Simulation summary

PET-OMAD-S (machine-learned potential) gives La2GaAl2Ge (P-6m2, #187) an E_f of -0.60 eV atom⁻¹. r2SCAN+rVV10 predicts that the (100) surface of TiRh2Al (I4/mmm) (4.1 Å film) has a WF of 4.49 eV. r2SCAN+D3(BJ)+SOC gives a (010)-oriented surface of FrLi2As (Pmmn, #59) (film 7.0 angstroms in thickness) an IP of 2.76 eV. DFT (PBEsol) gives a (100)-oriented surface of BaPt2GeBi (P21/m, #11) (film 19.1 angstroms in thickness) a calculated bandgap energy of 0.00 eV. r2SCAN meta-GGA predicts that a (101)-oriented surface of Nb4AlB (P4/mcc, #124) (film 7.7 angstroms in thickness) has an average nearest-neighbour interatomic distance of 2.360 Å, a film thickness measured between the outermost atomic centers of 6.464 Å and a smallest interatomic separation of 1.950 Å. HSE06 hybrid DFT predicts that Sr2CuF6 (Cmce, #64) (remark: doubtful) has a calculated maximum gap around the Fermi energy of 5.543 eV. r2SCAN meta-GGA predicts that a neutral oxygen vacancy (VO) (site 1 of 4) in MgZn6O7 (Imm2, #44) (28-atom supercell, elemental reference states) has an E_f of 5.13 eV. vdW-DF-C09 predicts that neutral nickel on the ruthenium site (NiRu) in LaNiRuGe2 (I-4m2, #119) (supercell of 25 atoms) has an electronic DOS in a window of about ±0.4 eV centered on the Fermi energy of 0.700 states/eV per atom. DFT (PBEsol) predicts that a (10-10)-oriented surface of Y6Ga2Al (P-62m, #189) (film 6.7 angstroms in thickness) has a surface energy per unit area of 1.15 J m⁻². r2SCAN meta-GGA predicts that a neutral selenium vacancy (VSe) (site 2 of 2) in YScSe2 (R3m, #160) (supercell of 28 atoms) has an electronic DOS in a window of about ±0.4 eV centered on the Fermi energy of 0.466 states/eV per atom. HISS predicts that MgSc2RuC (P4/mmm, #123) has an electronic DOS in a window of about ±0.4 eV centered on the Fermi energy of 0.204 states/eV per atom. MACE-MPA-0 (machine-learned potential) gives Ga2Ti2O7 (P21/c, #14) a bulk elastic modulus of 70 GPa.